DFT results

* NiTi2NbN5 (#8): DFT (r2SCAN) max. atomic moment 1.38 μB, net magnetization 0.00 T, ferromagnetic stabilization energy relative to the lowest competing magnetic order -28 meV per magnetic atom
* Sr2YCu2O6 (I4/mmm): DFT (r2SCAN) max. atomic moment 0.65 μB, net magnetization 0.00 T, Fermi-level spin polarization magnitude 0.00 %, ferromagnetic stabilization energy relative to the lowest competing magnetic order -52.2 meV per magnetic atom